| Compound | System | Functional | Remark | Result |
|---|---|---|---|---|
| NH₃* + F* → NH₂* + HF* over the Al/Cu-terminated (101) face of theta-CuAl₂ | - | r2SCAN+rVV10//rev-vdW-DF2 | not checked against measurements | ΔrE for separately adsorbed species 1.32 eV |
| H/Si₀.₅Ge₀.₅(100)-(2×1) at a coverage of one H on each dimer atom | etch step (*Ge)2(*SiH)Ge• + ClF3(g) → (*Ge)2(*SiH)GeF + ClF2(g) (the dangling bond taking F from ClF3), 1.22 nm² cell | r2SCAN+rVV10 | not checked against measurements; a structure isn't fully relaxed; one random arrangement of the alloy; other bonds change too | E(separated products) − E(separated reactants) -2.78 eV; desorption energy of the gas-phase product 2.33 eV |
| splitting of surface-bound NH₃ into surface-bound NH₂ and one hydrogen adatom on rhodium (211) precovered with methylcyclopentadienyl at an areal density of 1.7 nm⁻² | 1.78 nm² cell | optB88-vdW//rev-vdW-DF2 | not checked against measurements; the layer has a lower arrangement that the search missed | ΔrE for separately adsorbed species -0.53 eV |
| reaction Ni(dmap)* → Ni* + dmap* on Al-terminated NiAl(100) | dmap: 1-dimethylamino-2-propoxide | r2SCAN+rVV10//rev-vdW-DF2 | this method puts whole depositions too far uphill | ΔrE for separately adsorbed species 0.30 eV |
| amorphous Zn2SiO4 | reaction Zn-O + H2 → Zn-H + H-O of one molecule with one Zn-O bond, at one 2.01 Å bond picked for a low product, with the attacked Zn bonded to 5 O, and the leaving O to 1 Si and 2 Zn at angles of 95° and 140° to the bond | r2SCAN on r2SCAN+rVV10 geometries | the same calculation in r2SCAN+rVV10 missed its lab check on reaction energies; a learned potential made the glass; other bonds change too; the search is unsure in glasses with a metal; reducing the cations instead may be far more favourable | reaction energy ΔE referenced to the isolated molecule and the bare glass, negative if favorable -0.53 eV |
| SiH₃CH₃* → SiH₂CH₃* + H* step on CsCl-type RuSi(110) with Ru/Si termination and a CO precoverage of 6.2 nm⁻² | 0.97 nm² cell | optB88-vdW//rev-vdW-DF2 | not checked against measurements; it may split as it lands | ΔrE for separately adsorbed species -0.27 eV |
| LaAlO₃ with an amorphous structure | reaction La-O + CH3OH → La-OCH3 + H-O of one molecule with one La-O bond, at one 2.64 Å bond picked as typical, with the attacked La bonded to 7 O, and the leaving O to 2 Al and 1 La at angles of 92° and 113° to the bond | rev-vdW-DF2 on r2SCAN+rVV10 geometries | the same calculation in r2SCAN+rVV10 missed its lab check on reaction energies; a learned potential made the glass; other bonds change too; the search is unsure in glasses with a metal; the attacked bond doesn't fully break | reaction energy ΔE referenced to the isolated molecule and the bare glass, negative if favorable 2.22 eV |
| Ge(110), with one H on each top Ge atom | etch step (*Ge)(*GeH)2GeH + H(g) → Ge-H-Ge, with the radical bridging the two atoms whose bond has parted (H• breaking the Ge-Ge chain bond), 1.36 nm² cell | HSE06-D3(BJ)//r2SCAN+rVV10 | not checked against measurements; the product isn't quite the equation's | ΔE_rxn (separated reactants → product, best site found) -0.58 eV |
| reaction ZrCp2Cl* → ZrCpCl* + (Cp)* on Si-terminated ZrSi2(021) (axes c < a < b) | - | optB88-vdW//rev-vdW-DF2 | this method puts whole depositions too far uphill | ΔrE for separately adsorbed species -0.36 eV |
| the reaction AlH(CH3)2* → Al(CH3)2* + H* on Al-terminated RuAl(100) precovered with 2.5 acac per nm² | 1.61 nm² cell, acac: acetylacetonate | rev-vdW-DF2 | this method puts whole depositions too far uphill | ΔrE for separately adsorbed species 0.02 eV |
| decomposition of SiH₂Br* to SiH₂* and Br* on the Sc/Si-terminated (010) surface of ScSi indexed with c < a < b | - | rev-vdW-DF2 | not checked against measurements; a bond is so stretched that an adsorbate may be little more than its pieces | ΔrE for separately adsorbed species -0.71 eV |
| surface reaction Hf(CH₃)₂(ads) + H(ads) → Hf(CH₃)(ads) + CH₄(ads) on Hf/N-terminated HfN(100) | - | RPBE//rev-vdW-DF2 | this method puts whole depositions too far uphill | ΔrE for separately adsorbed species 0.97 eV |
| otherwise H-covered AlN(0001) | reaction GaCl(g) + NH2* → NH(GaHCl)* (insertion in a surface bond) at a surface Al atom, H on three top atoms in four, a neighbouring Al bears H, 1.00 nm² cell | HSE06-D3(BJ)//r2SCAN+rVV10 | not checked against measurements; other bonds change too; the surface rearranged as it relaxed | reaction energy from separated reactants to product -1.90 eV |
| CH₃CHCH₂* → CH₃CHCH* + H* on the Al-terminated D0₂₃ ZrAl₃(110) surface | - | RPBE//rev-vdW-DF2 | not checked against measurements | ΔrE for separately adsorbed species 0.12 eV |
| CH₂CH(CH)O* → CH₂CHO* + CH* on Pt(111) | - | rev-vdW-DF2 | not checked against measurements | ΔrE for separately adsorbed species -1.22 eV |
| otherwise H-terminated Si(001)-(2×1) with nonrebonded SB steps | reaction BH2* + H* → BH* + H2(g) (elimination from an adsorbed fragment; the group's H leaves with the other site's H) at two neighbouring atoms of a step's edge (Si-BH2 and Si-H), 4.73 nm² cell | rev-vdW-DF2//r2SCAN+rVV10 | not checked against measurements; other bonds change too; the path's product lies well above the lowest | E_rxn to fully separated products 2.37 eV; reaction energy to the adsorbed products, before desorption 2.31 eV; product desorption energy 0.06 eV |
| reaction Cu(CF2C(O)CHC(CF3)O)(hfac)* → Cu(hfac)* + CF2C(O)CHC(CF3)O* on Al/Cu-terminated η2-CuAl(001) (axes b < c < a) | hfac: hexafluoroacetylacetonate | r2SCAN+rVV10//rev-vdW-DF2 | this method puts whole depositions too far uphill | ΔrE for separately adsorbed species -0.96 eV |
| IrO(CH₂CHCHCH₂)* → IrO* + CH₂CHCHCH₂* on Ir(100) | - | r2SCAN+rVV10//rev-vdW-DF2 | this method puts whole depositions too far uphill | ΔrE for separately adsorbed species -1.14 eV |
| bond-breaking step that turns adsorbed HCHO into adsorbed CH₂ plus oxygen adatom on Co/Si-terminated CoSi₂(110) | - | RPBE//rev-vdW-DF2 | not checked against measurements | ΔrE for separately adsorbed species -1.25 eV |
| the reaction MoI2* + H* → MoI* + HI* on Mo/Si-terminated tetragonal MoSi2(110) | - | r2SCAN+rVV10//rev-vdW-DF2 | this method puts whole depositions too far uphill | ΔrE for separately adsorbed species 1.97 eV |
| amorphous Si₃N₄ surface terminated with 4.3 NH₂ and 4.3 NH per nm² | etch step (*N)2(*NH)SiF + HF(g) + HF(g) → (*N)(*NH)SiF2 + *NH + HF(g) (HF breaking the Si-N back bond (to *N), with a second HF as the proton's relay), at the Si that starts bonded to F at 1.61, N at 1.70, N at 1.78 and N at 1.82 Å, whose 1.78 Å bond breaks, 1.16 nm² cell | RPBE//r2SCAN+rVV10 | not checked against measurements; one patch of a glass that a learned potential made; one site of one small amorphous model; the surface is metastable, as it has a lower form | reaction energy ΔE at the most favourable site found (isolated reactants to isolated products) -1.71 eV |
| Al₃O₃N with an amorphous structure | reaction Al-N + HCl → Al-Cl + H-N of one molecule with one Al-N bond, at one 1.89 Å bond picked as typical, with the attacked Al bonded to 2 O and 2 N, and the leaving N to 4 Al at angles of 95°, 105° and 127° to the bond | r2SCAN on r2SCAN+rVV10 geometries | the same calculation in r2SCAN+rVV10 missed its lab check on reaction energies; a learned potential made the glass; other bonds change too; the search is unsure in glasses with a metal; the molecule falls apart with no barrier | reaction energy ΔE referenced to the isolated molecule and the bare glass, negative if favorable 2.21 eV |
| hydroxylated α-Al₂O₃(0001) surface (15.3 bridging OH nm⁻²) | reaction O-H* + O-SiH(NMe2)2* → (O)2SiH(NMe2)* + HNMe2 (later ligand exchange; following O-H* + SiH(NMe2)3 → O-SiH(NMe2)2* + HNMe2; the grafted Si is bonded to one O of the surface), 1.37 nm² cell | rev-vdW-DF2//r2SCAN+rVV10 | not checked against measurements; other bonds change too; the by-product is still bonded | reaction energy to the adsorbed products, before desorption 0.21 eV; product desorption energy 0.40 eV |
| reaction Al(dmap)(CH3)2* → Al(CH3)2* + dmap* on Cu(111) | dmap: 1-dimethylamino-2-propoxide | rev-vdW-DF2 | this method puts whole depositions too far uphill | ΔrE for separately adsorbed species 0.83 eV |
| reaction H₂O* + Cl* → HCl* + OH* on Ru(0001) precovered with 5.9 Cl per nm² | 1.02 nm² cell | RPBE//rev-vdW-DF2 | not checked against measurements | ΔrE for separately adsorbed species 1.27 eV |
| hydroxylated (101) face of α-cristobalite (SiO₂) bearing 4.9 Q³ silanols per nm² | etch step (*O)SiF2(CH3) + HF(g) + NH3(g) → *OH + NH3(g) + SiF3(CH3)(g) (HF breaking the last Si-O back bond, with NH3 as the proton's relay), 1.63 nm² cell | HSE06-D3(BJ)//r2SCAN+rVV10 | not checked against measurements | E(separated products) − E(separated reactants) 0.10 eV; reaction energy ΔE at the most favourable site found (isolated reactants to isolated products) 0.03 eV; adsorbed product complex energy with respect to the isolated reactants -1.07 eV; energy cost of releasing both volatile products from the surface into the gas phase 1.16 eV |
| otherwise hydrogen-covered germanium (001)-(2×1) surface | reaction I* + H* → HI(g) (recombinative desorption) at neighbouring atoms of two dimers in one row (Ge-I and Sn-H), 2.56 nm² cell | r2SCAN+rVV10 | not checked against measurements | E_rxn to fully separated products 2.26 eV |
| otherwise H-saturated 4H-SiC(0001) | reaction H2O(g) → OH* + H* (dissociative adsorption) at two neighbouring top atoms (bare Si and bare Si), 0.98 nm² cell | r2SCAN+rVV10 | not checked against measurements; its electronic state is in doubt | reaction energy from separated reactants to product -4.16 eV |
| H atom transfer from adsorbed CH₃O to the Al-terminated Ni₂Al₃(101̄1) surface, leaving HCHO* | - | RPBE//rev-vdW-DF2 | not checked against measurements | ΔrE for separately adsorbed species 0.21 eV |